Calculated properties

At the level of a mean-field microkinetic model on RPBE//rev-vdW-DF2 (worse than guessing on published processes), thermal ALD of Ir on Ir(111) from Ir(CH2CHCH2)(CO)3, then CH3CH(CH3)OH (doses: 10 Pa for 2 s then 100 Pa for 10 s, with 5 s purges) (remark: this model missed its lab check; the model has no sink for the precursor's carbon, so any that stays limits growth; no growth of Ir, with solid C favoured; that may be false, as this functional puts deposition too far uphill) shows a net Ir growth per cycle (100 °C) of 0.00 atoms/nm².